Compound, Symmetry, System, Method, Result
CaCu2SnSe4, I-4, -, r²SCAN, net magnetic moment 0.0 μB per atom
Mg2TeSe, R3m, "(11-20) surface, atoms: as cut", r2SCAN+rVV10, semilocal ionisation energy 4.92 eV; semilocal electron affinity 2.46 eV